- intermetallic Y2AgZn4Al3 in C222: BEEF-vdW (remark: doubtful) density of states within about 0.4 eV of the Fermi level 0.396 states/eV per atom
- intermetallic CaAu2In in P6_3/mmc, zinc replacing indium (Zn_{In}), substituted fraction x = 1/8: BEEF-vdW density of states within about 0.4 eV of the Fermi level 0.438 states/eV per atom
- CaLaPt4Sn2 in P-6m2, Cd substituting for Sn, 1 in 8: hybrid DFT (HSE06) density of states within about 0.4 eV of the Fermi level 0.403 states/eV per atom
- intermetallic CaNi4Al8 in C2/m: DFT (LDA) density of states within about 0.4 eV of the Fermi level 0.346 states/eV per atom
- D03 Fe3Al, beryllium replacing iron (Be_{Fe}) (next to 4 Al and 4 Fe), substituted fraction x = 1/24: DFT (LDA) density of states within about 0.4 eV of the Fermi level 1.112 states/eV per atom, spin polarisation near the Fermi level -5.33 %, net spin moment of the cell 40.34 μB, largest spin moment on one atom 2.199 μB
- C1 Hf2 Se1 in P6_3/mmc, neutral hafnium monovacancy (V_{Hf}), 32-atom host supercell: HSEsol density of states within about 0.4 eV of the Fermi level 0.178 states/eV per atom
- intermetallic Ta2WAl in P4/mmm, neutral antisite tantalum on the tungsten sublattice (Ta_{W}), 32-atom host supercell: DFT (LDA) density of states within about 0.4 eV of the Fermi level 0.607 states/eV per atom
- Au3In4 in I-43d, Ag substituting for Au, 1 in 12: hybrid DFT (HSE06) (remark: doubtful) density of states within about 0.4 eV of the Fermi level 0.246 states/eV per atom
- intermetallic Co2Al5 in P6_3/mmc, zinc replacing cobalt (Zn_{Co}) (6-fold site), substituted fraction x = 1/8: r2SCAN-L density of states within about 0.4 eV of the Fermi level 0.324 states/eV per atom
- ordered InAs0.5Sb0.5 in P4/nmm, silicon replacing arsenic (Si_{As}), substituted fraction x = 1/8: DFT (LDA) density of states within about 0.4 eV of the Fermi level 0.386 states/eV per atom
- HfNi2Si2 in I4/mmm, Pt substituting for Ni, 1 in 10: DFT (r2SCAN) density of states within about 0.4 eV of the Fermi level 0.513 states/eV per atom
- hafnium zirconium carbide Hf2ZrC3 in C2/m, neutral zirconium monovacancy (V_{Zr}), 24-atom host supercell: r2SCAN+SOC density of states within about 0.4 eV of the Fermi level 0.313 states/eV per atom
- PdNiGe in P4/nmm, Mo substituting for Ni, 1 in 8: hybrid DFT (HSE06) density of states within about 0.4 eV of the Fermi level 0.325 states/eV per atom
- filled skutterudite SrPt4Ge12, silicon replacing germanium (Si_{Ge}), substituted fraction x = 1/24: DFT (PBEsol) density of states within about 0.4 eV of the Fermi level 0.476 states/eV per atom
- intermetallic CrMnRh6 in P4/mmm: DFT (r2SCAN) density of states within about 0.4 eV of the Fermi level 1.017 states/eV per atom, spin polarisation near the Fermi level 27.57 %, largest spin moment on one atom 3.595 μB
- spinel Mg2VO4, iron replacing vanadium (Fe_{V}), substituted fraction x = 1/4: DFT (PBEsol) density of states within about 0.4 eV of the Fermi level 0.346 states/eV per atom, spin polarisation near the Fermi level 53.94 %, net spin moment of the cell 6.997 μB, largest spin moment on one atom 3.718 μB
- calcium iron iridium phosphide CaFeIrP2 in I-4m2, sulfur replacing phosphorus (S_{P}), substituted fraction x = 1/10: DFT (LDA) density of states within about 0.4 eV of the Fermi level 0.469 states/eV per atom
- zirconium niobium carbide Zr2Nb2C3 in R-3m: r2SCAN+SOC density of states within about 0.4 eV of the Fermi level 0.494 states/eV per atom
- Au7Ag6 in R-3m, Pb substituting for Ag (16-fold site), 1 in 24: r2SCAN+rVV10 density of states within about 0.4 eV of the Fermi level 0.258 states/eV per atom
- intermetallic FeIr2Pt in I-4m2: DFT (PBEsol) density of states within about 0.4 eV of the Fermi level 1.066 states/eV per atom, spin polarisation near the Fermi level -9.28 %, largest spin moment on one atom 2.789 μB
- hafnium gold zinc carbide Hf4AuZnC2 in P-6m2, boron replacing carbon (B_{C}), substituted fraction x = 1/8: r2SCAN+D3(BJ)-ATM density of states within about 0.4 eV of the Fermi level 0.563 states/eV per atom
- intermetallic Pd2In3 in P-3m1, lead replacing indium (Pb_{In}) (6-fold site), 11.1% Pb-doped: MS-PBEl density of states within about 0.4 eV of the Fermi level 0.287 states/eV per atom
- intermetallic Nb2Cr3Al in R-3m, neutral antisite niobium on the aluminum sublattice (Nb_{Al}), 24-atom host supercell: DFT (LDA) density of states within about 0.4 eV of the Fermi level 0.743 states/eV per atom
- intermetallic MgTi2Rh3 in P4/mmm, neutral magnesium monovacancy (V_{Mg}), 24-atom host supercell: hybrid DFT (HSE06) density of states within about 0.4 eV of the Fermi level 0.401 states/eV per atom